Simulation summary

At the rVV10 level, V2Se (P4/nmm) shows a density of states within about 0.4 eV of the Fermi energy of 0.846 states/eV per atom and a frequency of the highest optical mode at Γ in the computed cell of 317.7 cm-1. According to r²SCAN-L, ordered CoSn0.25Si1.75 (P-43m) has a density of states within about 0.4 eV of the Fermi energy of 0.356 states/eV per atom.